Calculated properties

Within r2SCAN meta-GGA, anatase TiO2 (I41/amd) with a 3.12% Ce fraction on the Ti sublattice (9.1×10²⁰ cm⁻³) (neutral dopants arranged periodically, fixed undoped r2SCAN cell, without spin-orbit interaction) (remark: not checked against measurements) is found to have a relative conduction band velocity at E_F assuming one electron per dopant (doped over undoped, with the dopant-array band-folding correction) of 0.79, a Bloch spectral weight of the unfolded CB where E_F would lie if each dopant donated one electron of 74 %, a fraction of conduction-band weight on cerium at the level one electron per dopant would fill to of 19 % and a percentage contribution of the replaced atom to the undoped conduction band, at the level it would fill to if each dopant gave one electron of 3.0 %.
cadmium-doped GaAlAs2 (P-4m2) containing 6.8×10²⁰ cm⁻³ of substitutional Cd_Ga (6.25% of that sublattice) (ordered alloy phase, periodic dopants in the neutral charge state, undoped r2SCAN lattice vectors, spin-orbit effects omitted) was studied in LAK on r²SCAN geometries (remark: not checked against measurements), where its v_doped/v_undoped (band velocity at the Fermi surface, supercell folding corrected) equals 0.93, its unfolded spectral weight at the Fermi level equals 83 %, its Cd character of the band at the Fermi surface equals 4.8 % and its percentage contribution of the replaced atom to the undoped band at the Fermi level equals 0.9 %.